{"compound": "silanol-terminated SiO2 (α-cristobalite, (101) face) with 4.9 single ≡Si–OH sites per nm²", "system": "O atom (in Br2HHfO; bonded to H and Hf; donating an H bond to O) of the adsorbed product of the step O-HfBr3* + H2O → O-HfBr2(OH)* + HBr (earlier: HfBr4 binds at O-H and loses Br as HBr), areal coverage of 0.61 per square nanometer", "method": "r²SCAN on r²SCAN+rVV10 geometries", "remark": "the product may have lower forms", "Bader charge of O (ground state) [e]": -1.33, "Bader charge of O (with the core hole, counting its charge) [e]": -0.80, "adsorbate's gain of Bader electrons with the core hole (which overstates the charge transfer)": 0.15}